First-principles data

We ran DFT-LDA on the FeCoPd2 (100) surface [I4/mmm] (film thickness 5.6 Å) and found that its density of states N(E) averaged over approximately EF ± 0.2 eV is 1.310 states/eV per atom, its spin polarisation of the electronic states near the Fermi level is -77.53 % and its highest spin magnetic moment among all atomic sites is 3.186 μB. We ran r²SCAN+SOC on the Zr4IrGa (100) surface [I422] (film thickness 16.5 Å) and found that its density of states N(E) averaged over approximately EF ± 0.2 eV is 0.962 states/eV per atom. When the Mn3Pt2Ni5 (110) surface [Pmmm] (film thickness 8.4 Å) is calculated with DFT (PBEsol), the density of states N(E) averaged over approximately EF ± 0.2 eV is 1.265 states/eV per atom, the spin polarisation of the electronic states near the Fermi level is 0.95 % and the highest spin magnetic moment among all atomic sites is 3.660 μB. When Rh5Pt [P4/mmm] is calculated with MS0, the density of states N(E) averaged over approximately EF ± 0.2 eV is 1.243 states/eV per atom. When GaAl2PAs2 [Immm] is calculated with vdW-DF3-opt2, the density of states N(E) averaged over approximately EF ± 0.2 eV is 0.427 states/eV per atom. When a slab cut parallel to the (100) plane of Ta4N5 (~14 Å thick) is calculated with DFT (PBEsol), the density of states N(E) averaged over approximately EF ± 0.2 eV is 0.300 states/eV per atom. When a (10-10) film of La2PdAl6 (about 10 Å thick (on the ordered crystal's own axes), with Zn for the outermost Al) is calculated with MS0, the density of states N(E) averaged over approximately EF ± 0.2 eV is 0.522 states/eV per atom. We ran DFT (PBEsol) on the In8Sn3 (110) surface [C2/m] (film thickness 8.7 Å) and found that its density of states N(E) averaged over approximately EF ± 0.2 eV is 0.392 states/eV per atom. When the Ti6RhNi5 (100) surface [C2/m] (film thickness 19.1 Å) is calculated with BEEF-vdW, the density of states N(E) averaged over approximately EF ± 0.2 eV is 1.189 states/eV per atom. When the Ga8Sn (101) surface [I4/mmm] (film thickness 8.0 Å) is calculated with HSE12 (remark: doubtful), the density of states N(E) averaged over approximately EF ± 0.2 eV is 0.195 states/eV per atom. When the (100) surface of BaCuBiAs [P4/nmm] (10.9 Å film) is calculated with DFT-LDA, the density of states N(E) averaged over approximately EF ± 0.2 eV is 0.737 states/eV per atom. When the TiNbMo5 (100) surface [Fmm2] (film thickness 7.9 Å) is calculated with r2SCAN meta-GGA, the density of states N(E) averaged over approximately EF ± 0.2 eV is 1.026 states/eV per atom. When the Ti5In4Al (101) surface [P4/mmm] (film thickness 11.6 Å) is calculated with DFT-LDA, the density of states N(E) averaged over approximately EF ± 0.2 eV is 0.961 states/eV per atom. We ran v2-sregTM on the Zr2Zn3 (110) surface [Fdd2] (film thickness 7.7 Å) and found that its density of states N(E) averaged over approximately EF ± 0.2 eV is 0.954 states/eV per atom. When the BaRh2In5 (010) surface [Immm] (film thickness 19.5 Å) is calculated with DFT-LDA, the density of states N(E) averaged over approximately EF ± 0.2 eV is 0.544 states/eV per atom. We ran DFT (PBEsol) on a (0001) film of Ti4Al3 (about 11 Å thick, with Ga for the outermost Al) and found that its density of states N(E) averaged over approximately EF ± 0.2 eV is 0.942 states/eV per atom, its spin polarisation of the electronic states near the Fermi level is 5.68 % and its highest spin magnetic moment among all atomic sites is 0.217 μB.